{"compound": "Al₆GaAg₁₂", "space_group": "R3̄", "method": "r2SCAN", "Al quadrupolar coupling constant CQ (absolute value) [MHz]": 0.904, "highest Al NQR frequency [MHz]": 0.242}
{"compound": "La2CuZn", "space_group": "P4/mmm", "method": "r2SCAN", "Cu quadrupolar coupling constant CQ (absolute value) [MHz]": 2.18, "highest Cu NQR frequency [MHz]": 1.09, "electric field gradient Vzz at Zn [×10²¹ V/m²]": -0.14, "ηQ(Zn)": 0.00, "Zn quadrupolar coupling constant CQ (absolute value) [MHz]": 0.400, "highest Zn NQR frequency [MHz]": 0.120}
{"compound": "ScMgAu2Si2", "space_group": "P-6m2", "method": "r2SCAN", "Mg quadrupolar coupling constant CQ (absolute value) [MHz]": 3.01, "highest Mg NQR frequency [MHz]": 0.902, "electric field gradient Vzz at Si [×10²¹ V/m²]": 4.20, "ηQ(Si)": 0.00}
{"compound": "ordered Hf₀.₅Ti₁.₅N", "space_group": "P3̄m1", "method": "r2SCAN", "Ti quadrupolar coupling constant CQ (absolute value) [MHz]": 5.09, "highest Ti NQR frequency [MHz]": 1.05}